Calculated properties

CaAu2SiSTe3 in Cm | PET-OMat-S (machine-learned potential) | lowest ω_opt(Γ) (< 0 if imaginary): 17.96 cm-1
tetragonal MoZnAl2 in I-4m2 | HSE06 (remark: doubtful: it includes the strain energy of another functional's geometry) | formation enthalpy: -0.31 eV/atom
orthorhombic ordered HgS0.4Se0.6 in Imm2 | PBEsol (remark: without LO-TO splitting) | highest optical phonon frequency at Γ: 264 cm-1
Sr3SnSe4 in Cmmm | r²SCAN | S-wave velocity of the polycrystalline material: 2.435 km/s | Debye temperature ΘD from the average sound velocity: 258.2 K
cubic Mg3NSb in Pm-3m, pressurized to 4 GPa | HSE06 | V/N: 15.6 Å3/atom
trigonal ordered ZnS0.25Se0.75 in P3m1 | r²SCAN | V/N: 21.9 Å3/atom
monoclinic NiPtAg2O4 in P2/m | HSE06 | lattice constant a: 6.174 Å | b: 2.931 Å | c lattice constant: 6.365 Å | mass per unit volume: 8.624 g/cm^3 | average nearest-neighbor distance: 1.994 Å | interaxial angle β in the conventional cell: 116.9 degrees
monoclinic CoPtAl5 in Cm, with the lattice vectors of CoNiAl5 | LDA | density of electronic states g(E) within roughly 0.2 eV on either side of the Fermi level: 0.383 states/eV per atom